Simulation summary

r2SCAN+SOC predicts that tetragonal V4N3 (I4/mmm, no. 139) has a heat of formation of -1.14 eV/atom.
PBEsol predicts that tetragonal NaPbSb (P4/nmm, no. 129) has a heat of formation of -0.13 eV/atom.
HSE06 predicts that tetragonal Nb3In (P4/mmm, no. 123) (remark: doubtful: it includes the strain energy of another functional's geometry) has a heat of formation of -0.10 eV/atom.
LDA predicts that cubic lithium phosphate (Li3PO4) (P-43m, no. 215) has a heat of formation of -2.50 eV/atom. Measurements on Li3PO4 (orthorhombic) find a formation enthalpy of -2092 kJ/mol.
LDA predicts that Ge4SeTe3 (Cmmm) has a heat of formation of -0.08 eV/atom.
PBEsol predicts that cubic LiMgPtSn (F-43m, no. 216) has a heat of formation of -0.69 eV/atom.
SevenNet-0 (machine-learned potential) gives trigonal Pd3CuAg2 (P-3m1, no. 164) a heat of formation of -0.03 eV/atom.
PBEsol gives vacancy-ordered double perovskite Cs2SnCl6 (Fm-3m) a heat of formation of -1.59 eV/atom.